Calculated properties

hexagonal AlGaZn2Zr2 (P-6m2) was studied in DFT (r2SCAN), where its field gradient Vzz (Zr) equals -10.6 ×10²¹ V/m², its field gradient's asymmetry (Zr) equals 0.00, its quadrupole coupling size (Zr) equals 45.3 MHz, its highest NQR line (Zr) equals 13.6 MHz, its field gradient Vzz (Ga) equals 5.35 ×10²¹ V/m² and its field gradient's asymmetry (Ga) equals 0.00. hexagonal ScZr3 (P6_3/mmc) was studied in DFT (r2SCAN), where its wavelength (dip in reflectance) equals 740 nm and its reflectance (dip in reflectance) equals 57 %. Within DFT (r2SCAN), C40 VSi2 (P6422) is found to have an absorption of a small sphere in water (400 to 700 nm) of 9.1 μm²/μm³ and an absorption of a small sphere in water (700 to 1350 nm) of 3.0 μm²/μm³. tetragonal GaMgSn2 (P4/mmm) was studied in DFT (r2SCAN), where its shear modulus equals 8.2 GPa, its Young's modulus equals 23.5 GPa, its Poisson ratio equals 0.42, its density equals 5.96 g/cm³, its hydrostatic bulk modulus equals 50.7 GPa and its universal anisotropy index equals 1.5. Within hybrid DFT (HSE06), KCeRhS3 (P21/m) is found to have a theoretical band gap of 0.00 eV. monoclinic Au2RhSr5 (C2/c) was studied in DFT (r2SCAN), where its electrons per atom (filled shells, Rh 4d) equals 9.2, its band centre from the Fermi level (filled shells, Rh 4d) equals -1.57 eV, its electrons per atom (filled shells, Au 5d) equals 9.9 and its band centre from the Fermi level (filled shells, Au 5d) equals -4.62 eV. Within DFT (r2SCAN), tetragonal MnRuTaZr (P4mm) is found to have an interband ε2 (3 eV) of 26 and an interband ε2 (5 eV) of 16. monoclinic BS3Tl3 (P2_1/m) was studied in GW (G₀W₀@r2SCAN), where its theoretical least direct gap equals 2.47 eV, its quasiparticle weight at valence top equals 0.76, its quasiparticle weight at conduction bottom equals 0.80, its theoretical band gap with spin-orbit coupling equals 2.09 eV and its theoretical least direct gap with spin-orbit coupling equals 2.32 eV. monoclinic Ge2RuY (P2_1/m) was studied in DFT (r2SCAN), where its theoretical band gap equals 0.00 eV. Within hybrid DFT (HSE06), tetragonal Ge2O8PaTb (I-4m2) (remark: 4f levels left out) is found to have a theoretical band gap of 4.96 eV. Li5SbSe4 (Immm) was studied in DFT (r2SCAN), where its energy above hull equals 58 meV/atom, its cohesive energy equals 3.14 eV/atom, its density equals 3.69 g/cm³ and its formation energy with spin-orbit coupling equals -1.083 eV/atom. monoclinic CrHfSe4 (P2/m) was studied in r2SCAN+rVV10, where its mean Bader basin volume (Cr) equals 10.5 Å³, its mean Bader basin volume (Hf) equals 12.9 Å³ and its mean Bader basin volume (Se) equals 28.1 Å³. triclinic C17H14Cu2I2NP (P-1) was studied in DFT (r2SCAN), where its r2SCAN gap without the coupling equals 1.73 eV. Within r2SCAN+rVV10 shifted to the HSE06 gap, monoclinic Br5KMgZn (C2/c) is found to have an onset of direct absorption at 1 per μm of 4.82 eV, a theoretical onset above band gap of 0.06 eV, an onset of direct absorption at 10 per μm of 5.52 eV, a direct absorption at 589 nm of 0.00 per μm and an efficiency of an ideal solar cell 0.5 μm thick by direct absorption of 0.0 %. Rb2MgFeH6 (P-3m1) was studied in r2SCAN shifted to the HSE06 gap, where its refractive index at 589 nm (across c) equals 1.71 and its refractive index at 589 nm (along c) equals 1.80. monoclinic Pa2Rb3Se6U (C2/m) was studied in r2SCAN+rVV10, where its mean Bader charge (Rb) equals 0.77 e, its mean Bader charge (Pa) equals 1.90 e, its mean Bader charge (U) equals 1.73 e and its mean Bader charge (Se) equals -1.31 e. Within DFT (r2SCAN), tetragonal Co4Ti3Zr (P4/mmm) is found to have a magnetisation of 0.38 T and a spin polarisation at Fermi level of 60 %. monoclinic O8P2SiSr (C2/m) was studied in r2SCAN with spin–orbit coupling, where its valence spin splitting equals 0.00 meV, its valence spin splitting coefficient α equals 0.00 eV Å, its conduction spin splitting equals 0.00 meV and its conduction spin splitting coefficient α equals 0.00 eV Å. Within DFT (r2SCAN), tetragonal O6SbScSr2 (I4/m) is found to have a quadrupole coupling size (Sc) of 1.10 MHz, a highest NQR line (Sc) of 0.235 MHz, a field gradient Vzz (Sb) of 0.82 ×10²¹ V/m², a field gradient's asymmetry (Sb) of 0.00, a quadrupole coupling size (Sb) of 10.8 MHz and a highest NQR line (Sb) of 3.24 MHz. tetragonal AgAlNi6 (P4/mmm) was studied in DFT (r2SCAN), where its interband ε2 (0.5 eV) equals 85, its interband ε2 (0.75 eV) equals 68, its interband ε2 (1 eV) equals 46, its interband ε2 (1.25 eV) equals 30, its interband ε2 (1.5 eV) equals 24 and its interband ε2 (2 eV) equals 18. Within r2SCAN+rVV10, 6R-Se2Ta (R3m) is found to have a mean Bader basin volume (Ta) of 13.7 Å³ and a mean Bader basin volume (Se) of 26.3 Å³. Within DFT (r2SCAN), tetragonal AgAu2In (I-4m2) is found to have a states at Fermi level with spin-orbit coupling of 0.28 per eV per atom. Within DFT (r2SCAN), monoclinic Cr2Mo5V5 (C2/m) is found to have a states at the Fermi level of 0.64 per eV per atom. tetragonal Bi2SbSr4 (I-42d) was studied in r2SCAN+rVV10, where its unscreened plasma energy of free electrons equals 1.67 eV, its lowest plasmon equals 11.86 eV, its sunlight absorbed by an opaque piece equals 69 %, its daylight through a 10 nm film equals 55 %, its width of hyperbolic range equals 0.00 eV and its mean interband ε2 from 800 to 2500 nm equals 8.1. ScHf4Se8 (R-3m) was studied in DFT (r2SCAN), where its interband ε2 (0.5 eV) equals 6.6, its interband ε2 (0.75 eV) equals 6.7, its interband ε2 (1 eV) equals 2.3, its interband ε2 (1.25 eV) equals 3.5, its interband ε2 (1.5 eV) equals 4.0 and its interband ε2 (2 eV) equals 2.2. monoclinic Br2Cl2U (C2/m) was studied in r2SCAN+rVV10, where its volume equals 31.6 Å³/atom. Within DFT (r2SCAN), orthorhombic Cu2Ni (Pnma) is found to have a states at the Fermi level of 0.51 per eV per atom. Within DFT (r2SCAN), tetragonal B2Hf2MgRu5 (P4/mbm) is found to have a field gradient Vzz (Mg) of -0.34 ×10²¹ V/m², a field gradient's asymmetry (Mg) of 0.00, a quadrupole coupling size (Mg) of 1.63 MHz, a highest NQR line (Mg) of 0.490 MHz, a field gradient Vzz (Hf) of 8.56 ×10²¹ V/m² and a field gradient's asymmetry (Hf) of 0.51. rhombohedral AsMn2NaO6 (R3) was studied in r2SCAN+U, where its electron density of states mass equals 7.8 m_e, its effective density of conduction states at 300 K equals 5.5e+20 per cm³, its distance to the next conduction band of its spin equals 0.35 eV, its distance to the conduction bottom of the other spin equals 0.67 eV, its hole mass equals 1.5 m_e and its hole density of states mass equals 2.9 m_e. Within hybrid DFT (HSE06), Mn3Sb(PO4)4 (Cm) is found to have a sizes of the largest moments within atomic spheres (Mn) of 4.03 μB. La3Y2 (R-3m) was studied in DFT (r2SCAN), where its log moment slope with log volume equals 1.59 and its hydrostatic bulk modulus equals 28.1 GPa. Within DFT (r2SCAN), Mg5Au2In2 (Cmce) is found to have an interband ε2 (0.5 eV) of 128, an interband ε2 (0.75 eV) of 71, an interband ε2 (1 eV) of 57, an interband ε2 (1.25 eV) of 40, an interband ε2 (1.5 eV) of 27 and an interband ε2 (2 eV) of 16.